{"compound": "GaCl", "space_group": "Cmcm", "system": "+1.6% uniaxial strain along [001], other dimensions held", "method": "HSE06+D3(BJ)", "remark": "doubtful: it relaxed to a cell whose proportions differ from the given one's by over 8%", "calculated smallest direct gap [eV]": 1.462, "energy relative to the unstrained cell [meV/atom]": 1.748, "uniaxial stress, positive in tension [GPa]": 1.366}
{"compound": "YScAs2", "space_group": "R-3m", "method": "SCAN+rVV10", "formation energy [eV per atom]": -1.6}
{"compound": "ordered In₀.₇₅Al₀.₂₅N", "space_group": "P4̄3m", "method": "PBEsol", "remark": "without LO-TO splitting", "highest zone-center phonon frequency [cm⁻¹]": 631}
{"compound": "Mg₃Mn₃Se₄Te₂", "space_group": "P3m1", "method": "PBEsol", "remark": "not the ground state; without LO-TO splitting", "highest zone-center phonon frequency [cm⁻¹]": 288}